Computed values

Within r2SCAN+rVV10, rhombohedral AlGeTe [R-3m] is found to have a magnetic moment of 0.0 Bohr magnetons per atom.